formula  space group  case  functional  mean surface excess energy per unit area [J m⁻²]  mean tensile surface stress τ (in-plane average) [N/m]
BaZnGa2Si  Imm2  (001) surface, ending in half a plane of Ba over Si and, on the other side, ending in half a plane of Ba over Ga  DFT (r2SCAN)  0.95  1.5
trigonal Sr2CuZnO2Se2(10-11) surface  P3m1  terminated by O over Sr and, on the other side, terminated by Zn over Se  DFT (r2SCAN)  0.67  -0.4
orthorhombic Cu2GeS3(011) surface  Imm2  terminated by half a layer of Cu over S and Ge and, on the other side, terminated by half a layer of Cu over S and Cu  DFT (r2SCAN)  0.47  -0.4
cubic Fe-Ti-Ga compound Fe2TiGa(111) surface  Fm-3m  terminated by Ti over Fe and, on the other side, terminated by Fe over Ga  DFT (r2SCAN)  1.91  1.3
monoclinic Ni4GeSi3(100) surface  Pm  terminated by half a layer of Ge over Si and, on the other side, terminated by half a layer of Ge over Ni  DFT (r2SCAN)  2.07  3.0
tetragonal Al2GeTe(101) surface  I-42d  terminated by half a layer of Te over Al  r2SCAN+rVV10  0.95  0.4
orthorhombic strontium lanthanum telluride SrLa3Te4(110) surface  Cmmm  terminated by half a layer of SrLa over 2 Te  r2SCAN+rVV10  1.00  0.2
tetragonal Ba-Zn-Al compound Ba6ZnAl(101) surface  I4/mmm  terminated by Ba over Zn and, on the other side, terminated by Ba over Ba and Al  DFT (r2SCAN)  0.41  0.4
Fe2Pd3Au  P4/mmm  (100) surface, ending in Fe2Au over 3 Pd and, on the other side, ending in 3 Pd over Fe2Au  DFT (r2SCAN)  1.68  1.2
rhombohedral Ce-Mg-Ni compound CeMg2Ni9(0001) surface  R-3m  terminated by Ni over Mg and, on the other side, terminated by Mg over 3 Ni  DFT (r2SCAN)  1.92  1.2
cubic tantalum tin antimonide Ta6SnSb(100) surface  Pm-3  terminated by Ta2Sb over Ta and, on the other side, terminated by Ta over Ta2Sn  DFT (r2SCAN)  2.36  2.4
orthorhombic hafnium palladium phosphide Hf3Pd4P3(101) surface  Pnma  terminated by Pd over P, Pd, Hf, HfP, HfPd (out of HfPd2) and P and, on the other side, terminated by Pd (out of HfPd2) over P, Hf, Pd, Pd, Pd and Hf  DFT (r2SCAN)  1.72  1.6
Rh3In2S2 shandite(0001) surface  -  terminated by In over S and, on the other side, terminated by S over Rh3In  DFT (r2SCAN)  0.78  0.9
hexagonal thulium silver silicide TmAgSi(0001) surface  P-62m  terminated by Tm3Si over Ag3Si2 and, on the other side, terminated by Ag3Si2 over Tm3Si  DFT (r2SCAN)  1.81  1.3
tetragonal LaCrAsO(001) surface  P4/nmm  terminated by As over 2 Cr and, on the other side, terminated by La over 2 O  DFT (r2SCAN)  1.24  -1.8
orthorhombic magnesium zinc sulfide MgZn2S3(132) surface  Imm2  terminated by MgZn2S3 over MgZn2S3  DFT (r2SCAN)  0.58  0.1
YCo2Si  Cmcm  (010) surface, ending in Si over 2 Co and, on the other side, ending in Y over Co  DFT (r2SCAN)  1.88  0.7
YPdGa  Pnma  (100) surface, ending in Y over Y and, on the other side, ending in Ga over Pd  DFT (r2SCAN)  1.39  0.8
tetragonal barium palladium silver antimonide Ba2Pd4AgSb3(100) surface  P-4m2  terminated by BaPd2Sb2 over BaPd2AgSb and, on the other side, terminated by BaPd2AgSb over BaPd2Sb2  DFT (r2SCAN)  0.79  0.9
tetragonal EuCuOSe(001) surface  P4/nmm  terminated by half a layer of Se over 2 Cu and, on the other side, terminated by half a layer of Se over Eu  DFT (r2SCAN)  0.82  -0.7
rhombohedral CdSnAsP(10-11) surface  R3m  terminated by half a layer of As over Sn and, on the other side, terminated by half a layer of As over Cd  r2SCAN+rVV10  0.89  1.1
tetragonal hafnium copper phosphide Hf4CuP(001) surface  P4/mcc  terminated by CuP over 4 Hf and, on the other side, terminated by 4 Hf over CuP  DFT (r2SCAN)  1.97  1.0
hexagonal titanium cobalt silicide Ti2Co3Si(0001) surface  P63/mmc  terminated by Ti over Si and, on the other side, terminated by 3 Co over Ti  DFT (r2SCAN)  2.39  2.2
orthorhombic CuAlTeSe(110) surface  I212121  terminated by CuAlTe2 over CuAlSe2 and, on the other side, terminated by CuAlSe2 over CuAlTe2  DFT (r2SCAN)  0.39  0.4
epsilon-Cu3Sn(010) surface  Pmmn  terminated by CuSn over 2 Cu and, on the other side, terminated by 2 Cu over CuSn  DFT (r2SCAN)  1.15  0.7
orthorhombic Hf-Fe-Ga compound HfFe6Ga6(011) surface  Immm  terminated by 2 Fe over 2 Ga and, on the other side, terminated by 2 Ga over Fe  DFT (r2SCAN)  1.92  1.7
tetragonal palladium thallium arsenide Pd5TlAs(100) surface  P4/mmm  terminated by Pd3As over Pd2Tl and, on the other side, terminated by Pd2Tl over Pd3As  DFT (r2SCAN)  1.27  1.4
tetragonal cesium magnesium hydride Cs3MgH5(110) surface  I4/mcm  terminated by Cs2H2 over Cs and, on the other side, terminated by Cs over 2 H  DFT (r2SCAN)  0.24  0.1
tetragonal lanthanum tin oxide La4Sn2O(103) surface  I4/mmm  terminated by La over La and Sn and, on the other side, terminated by La over Sn  DFT (r2SCAN)  0.86  0.6
monoclinic Ag2Ga2Te3S(110) surface  C2  terminated by Ag over Te and, on the other side, terminated by Te over Ga, Te and Ga  r2SCAN+rVV10  0.42  0.3
hexagonal terbium gold germanide TbAuGe(0001) surface  P63mc  terminated by half a layer of Tb over Au and, on the other side, terminated by half a layer of Tb over Ge  DFT (r2SCAN)  1.43  1.1
hexagonal scandium rhodium gallium germanide Sc3RhGa3Ge2(11-20) surface  P-62m  terminated by Ga over 2 Sc and, on the other side, terminated by 2 Ga over RhGe2  DFT (r2SCAN)  1.22  1.0